DFT results

hafnium(III) nitride (#216) by r²SCAN+SOC -> density of states within about 0.2 eV of the Fermi level 0.307 states/eV per atom, mean Fermi velocity 7.717 10⁵ m/s
YPb3 (Pm-3m), on the lattice of CaPb3 by PBE (remark: doubtful: the k-mesh, or the interpolation on it, may be too coarse) -> density of states within about 0.2 eV of the Fermi level 0.548 states/eV per atom, mean Fermi velocity 5.871 10⁵ m/s
NbMo₃C₃Si (#71) by PW91 -> density of states within about 0.2 eV of the Fermi level 0.700 states/eV per atom
PtMoSe₄ (#187) by PBE+D3(BJ) -> density of states within about 0.2 eV of the Fermi level 0.524 states/eV per atom
Mo₂PS₂ (#166) by vdW-DF-cx -> density of states within about 0.2 eV of the Fermi level 0.643 states/eV per atom
rock-salt indium(II) selenide by r2SCAN -> density of states within about 0.2 eV of the Fermi level 0.484 states/eV per atom, mean Fermi velocity 8.415 10⁵ m/s
ZrTaBa₂O₆ (#123), P = 7.5 GPa by r2SCAN -> density of states within about 0.2 eV of the Fermi level 0.184 states/eV per atom
Ca2BiTaO6 (P4/mmm) by LAK (remark: doubtful) -> density of states within about 0.2 eV of the Fermi level 0.096 states/eV per atom
HfZrNbN3 (P3m1) by PBE -> density of states within about 0.2 eV of the Fermi level 0.368 states/eV per atom
AuSn2Bi2 (C222) by PBEsol+D3(BJ) -> density of states within about 0.2 eV of the Fermi level 0.535 states/eV per atom
Ti₃SSe₅ (#156) by PBE+D3(BJ) -> density of states within about 0.2 eV of the Fermi level 0.303 states/eV per atom
beta-tin germanium by LAK -> density of states within about 0.2 eV of the Fermi level 0.373 states/eV per atom, mean Fermi velocity 14.08 10⁵ m/s
Cu2SSe (P-6m2), at 4 GPa by PBEsol -> density of states within about 0.2 eV of the Fermi level 0.638 states/eV per atom, mean Fermi velocity 4.924 10⁵ m/s
Sn₂Cu₃Ag₃ (#6), uniaxially strained by +1% along [100] by PBEsol (remark: doubtful: the k-mesh, or the interpolation on it, may be too coarse) -> density of states within about 0.2 eV of the Fermi level 0.257 states/eV per atom
MoNbSe₃Te (#156), +1.6% biaxial strain parallel to (0001) by PBE+D3(BJ) -> density of states within about 0.2 eV of the Fermi level 0.598 states/eV per atom, energy relative to the unstrained cell 5.301 meV/atom, mean in-plane stress, positive in tension 2.719 GPa
PtNi3SiGe3 (Pm), +1.6% biaxial strain in the (001) plane, other dimensions held by MS2 -> density of states within about 0.2 eV of the Fermi level 0.300 states/eV per atom
Al₂GaInSe₆ (#164) by r2SCAN -> density of states within about 0.2 eV of the Fermi level 0.366 states/eV per atom
LiMnSb2 (P4/nmm) by PBEsol (remark: doubtful) -> density of states within about 0.2 eV of the Fermi level 0.610 states/eV per atom
RuIrCo2 (C2/m), -1.6% uniaxial strain along [010] by LDA -> density of states within about 0.2 eV of the Fermi level 1.432 states/eV per atom, mean Fermi velocity 3.345 10⁵ m/s, spin polarisation near the Fermi level -6.88 %, largest spin moment on one atom 1.209 μB
CuMgSbBr (#123) by PBEsol+D3(BJ) -> density of states within about 0.2 eV of the Fermi level 0.606 states/eV per atom, mean Fermi velocity 4.417 10⁵ m/s
ZrRuPb₂O₆ (#87) by RPBE -> density of states within about 0.2 eV of the Fermi level 0.283 states/eV per atom, spin polarisation near the Fermi level -89.78 %, largest spin moment on one atom 1.331 μB
AlB₂P₂N (#156) by r2SCAN -> density of states within about 0.2 eV of the Fermi level 0.194 states/eV per atom
NbTaCN (#156), uniaxially strained by +0.5% along [11̄00] by PBEsol -> density of states within about 0.2 eV of the Fermi level 0.507 states/eV per atom, mean Fermi velocity 3.733 10⁵ m/s
Ir₂CoRh (#12) by PBE (remark: not the ground state) -> density of states within about 0.2 eV of the Fermi level 1.132 states/eV per atom, mean Fermi velocity 3.982 10⁵ m/s, spin polarisation near the Fermi level -9.46 %, largest spin moment on one atom 1.522 μB
ScMn5Sn2C2 (I4/mmm), +1.5% biaxial strain in the (110) plane by PW91 -> density of states within about 0.2 eV of the Fermi level 0.773 states/eV per atom, spin polarisation near the Fermi level -34.15 %, largest spin moment on one atom 3.320 μB
L12 Cu₃Pt by vdW-DF2 -> density of states within about 0.2 eV of the Fermi level 0.371 states/eV per atom, mean Fermi velocity 6.997 10⁵ m/s, shear modulus (Hill average) 37.03 GPa, Young's modulus (Hill average) 100.6 GPa, elastic constant C11 146.2 GPa, elastic constant C12 104.5 GPa
ordered Ti₀.₅Hf₀.₅Si (#25), at the lattice parameters of TiTaSi₂ by PBEsol -> density of states within about 0.2 eV of the Fermi level 0.550 states/eV per atom, mean Fermi velocity 4.117 10⁵ m/s
Ni₆FePt (#225) by PBE -> density of states within about 0.2 eV of the Fermi level 1.108 states/eV per atom, spin polarisation near the Fermi level -69.93 %, largest spin moment on one atom 3.044 μB
IrLaGe (#109), uniaxially strained by -0.8% along [001] by r2SCAN -> density of states within about 0.2 eV of the Fermi level 0.422 states/eV per atom, energy relative to the unstrained cell 0.419 meV/atom, uniaxial stress, positive in tension -1.015 GPa
HgLa (#221), at the lattice parameters of LaZn by AM05 -> density of states within about 0.2 eV of the Fermi level 1.154 states/eV per atom, mean Fermi velocity 4.439 10⁵ m/s
Cd4SnS3Te2 (I4mm), on the lattice of Pb4SnS3Te2 by TPSS -> density of states within about 0.2 eV of the Fermi level 0.206 states/eV per atom
Pd₃Ag₃Sb₂ (#119) by revTPSS -> density of states within about 0.2 eV of the Fermi level 0.478 states/eV per atom